r2SCAN meta-GGA predicts that WNb5 [C2/m] has an average of the 8 shortest interatomic distances from the Nb site of 2.841 Å.
r2SCAN meta-GGA gives monoclinic NbW2Ta [C2/m] an average of the 8 shortest interatomic distances from the Nb site of 2.793 Å.